Computed values

1. protolytic equilibrium [TaF(OH)₄(H₂O)] ⇌ [TaF(OH)₅]⁻ + H⁺ in aqueous medium: PBE0-D3(BJ)/SMD//B3LYP-D4 with no outer waters and a literature proton hydration energy (remark: the same calculation in ωB97M-V/SMD missed its lab check; the method's mean absolute error on like measurements is 4.1 log units) acidity constant pK_a at 25 °C 6.4
2. the aqueous equilibrium [In(C3H4N2)(H2O)5]³⁺ ⇌ [In(C3H4N2)(OH)(H2O)4]²⁺ + H⁺, ligand, in any protonation state: pyrazole: DLPNO-CCSD(T)/CBS//B3LYP-D4 plus ωB97M-V/SMD solvation with no outer waters and a literature proton hydration energy (remark: the same calculation in ωB97M-V/SMD missed its lab check; the method's mean absolute error on like measurements is 4.4 log units; a structure keeps a stray imaginary mode) acidity constant pK_a at 25 °C -1.5
3. the aqueous equilibrium [SiF3(OH)(H2O)] ⇌ [SiF3(OH)2]⁻ + H⁺: ωB97M-V/C-PCM//B3LYP-D4 with no outer waters and a literature proton hydration energy (remark: the same calculation in ωB97M-V/SMD missed its lab check) acidity constant pK_a at 25 °C -4.4
4. acid dissociation [WO(OH)₄(H₂O)]⁻ ⇌ [WO(OH)₅]²⁻ + H⁺ in aqueous solution: r²SCAN-D4/SMD//B3LYP-D4 with no outer waters and a literature proton hydration energy (remark: the same calculation in ωB97M-V/SMD missed its lab check; the method's mean absolute error on like measurements is 4.0 log units) acidity constant pK_a at 25 °C 17.6
5. aqueous acid–base equilibrium C₃H₁₁N₂⁺ ⇌ H⁺ + C₃H₁₀N₂, ligand, in any protonation state: 1,3-diaminopropane: PBE0-D3(BJ)/SMD//B3LYP-D4 with 12 explicit outer waters (remark: the method's mean absolute error on like measurements is 1.6 log units) acidity constant pK_a at 25 °C 8.9
6. acid–base equilibrium [TiO(H₂O)₅]²⁺ ⇌ H⁺ + [Ti(OH)₃(H₂O)₃]⁺ in aqueous medium: LC-ωPBE-D3(BJ)/SMD//B3LYP-D4 with no outer waters and a literature proton hydration energy (remark: the same calculation in ωB97M-V/SMD missed its lab check; the method's mean absolute error on like measurements is 4.1 log units) acidity constant pK_a at 25 °C -1.3
7. aqueous acid–base equilibrium C₆H₁₀NO₆⁺ ⇌ H⁺ + C₆H₉NO₆, ligand, in any protonation state: nitrilotriacetate: PBE0-D3(BJ)/SMD//B3LYP-D4 with no outer waters and a literature proton hydration energy (remark: the same calculation in ωB97M-V/SMD missed its lab check; the method's mean absolute error on like measurements is 3.8 log units) acidity constant pK_a at 25 °C 1.8
8. dissociation of [Mn(OH)₂(H₂O)₄]⁺ into [Mn(OH)₃(H₂O)₃] and H⁺ in aqueous solution: LC-ωPBE-D3(BJ)/SMD//B3LYP-D4 with no outer waters and a literature proton hydration energy (remark: the same calculation in ωB97M-V/SMD missed its lab check; the method's mean absolute error on like measurements is 4.1 log units) acidity constant pK_a at 25 °C 5.1